DFT results

| Compound | Symmetry | System | Theory | Remark | Substitution energy [eV] |
|---|---|---|---|---|---|
| Pd5YCaGe2 | P4/mmm, no. 123 | germanium-site arsenic, 1 in 8 | r2SCAN+SOC | - | -0.31 |
| rubidium chloride | R3m, no. 160 | rubidium-site barium (site 1 of 2), 1 in 14 | PBEsol | doubtful | 0.66 |
| ordered Mg0.4Zn0.6Se0.4Te0.6 | Cm, no. 8 | zinc-site aluminum (site 1 of 3), 1 in 9 | r2SCAN | - | 1.39 |
| KCNSe | P2_1/c, no. 14 | potassium-site rubidium, 1 in 8 | r2SCAN | doubtful: the cell isn't fully relaxed | -0.03 |
| TiSn2O4 | P4_2/mbc, no. 135 | titanium-site germanium, 1 in 4 | HSE06 | doubtful: it includes the strain energy of another functional's geometry | 4.82 |
| TeAsCl | - | chlorine-site sulfur in a sheet, 1 in 12 | N12 | doubtful: it includes the strain energy of another functional's geometry | 1.63 |
| TlSbP2S6 | P2_1, no. 4 | sulfur-site selenium (site 4 of 6), 1 in 24 | HSE06 | doubtful: it includes the strain energy of another functional's geometry | 0.21 |
| SnSi2 | P2/m, no. 10 | silicon-site arsenic (site 2 of 4), 1 in 16 | GAM | doubtful: it includes the strain energy of another functional's geometry | 0.17 |
| zinc orthosilicate-V | - | zinc-site cadmium (site 2 of 3), 1 in 8 | HSE06 | doubtful: it includes the strain energy of another functional's geometry | 1.18 |
| Mn2Co4AlGe | R-3m | Mg substituting for Mn, 1 in 8 | r2SCAN | - | 1.39 |
| CdNa2GeSe4 | I-4, no. 82 | germanium-site gallium, 1 in 4 | HSE06 | - | 0.77 |
| orthorhombic GeS | Pnma | Sb substituting for Ge, 1 in 16 | r2SCAN+rVV10 | doubtful | 0.96 |
| PtTaS2Se2 | P3m1, no. 156 | tantalum-site niobium, 1 in 4 | MACE-MPA-0 (machine-learned potential) | doubtful: it includes the strain energy of another functional's geometry | -0.03 |
| RhCaSi | P4/nmm, no. 129 | silicon-site arsenic, 1 in 8 | PBEsol | - | -0.04 |
| Cd2CaCs2O4 | C2/m, no. 12 | oxygen-site nitrogen (6-fold site), 1 in 12 | PBEsol | - | 4.85 |
| Al9Ni2Sr | P6/mmm, no. 191 | nickel-site copper, 1 in 12 | BEEF-vdW | - | 1.63 |